Simulation summary

Crystal; Space group; Functional; Bulk modulus B0 [GPa]
Ta2Ni2GeSi; Pmc21; PBEsol; 229
LaIrGa3; No. 107; PET-OMat-S (machine-learned potential); 82